| Compound | Space group | Case | Theory | ¹³C hyperfine tensor eigenvalue with the smallest absolute value [MHz] | Principal ¹³C hyperfine coupling constant of intermediate magnitude [MHz] | Largest-magnitude principal value of the ¹³C hyperfine tensor [MHz] | Core polarisation term of the ¹³C isotropic HFCC [MHz] |
|---|---|---|---|---|---|---|---|
| diamond (C) | - | nitrogen–nitrogen defect pair (N_C–N_C), charge +1, spin 1/2, about D3d symmetry, nucleus: C with 4 C at 1.53 to 1.54 Å, 3.74 Å from the atom with the most spin, mean of 6 alike | HSE06 hybrid DFT | 3.31 | 3.41 | 5.40 | -0.41 |
| 4H-CSi | P63mc | carbon–magnesium defect pair (C_Si–Mg_Si), 4H polytype, charge -1, spin 1/2, on the quasi-cubic site of Si and the quasi-cubic site of Si, about C1 symmetry, nucleus: C with 1 C at 1.67 Å and 3 Si at 1.92 to 1.94 Å, 2.5 Å from the atom with the most spin | HSE06 hybrid DFT | 30.7 | 30.9 | 54.2 | -7.68 |